Computed values

We ran r²SCAN on zinc metagermanate [Amm2] (+2.4% uniaxial strain along [010], other dimensions held) and found that its strain energy per atom is 6.434 meV/atom and its uniaxial stress (tension positive) is 5.992 GPa.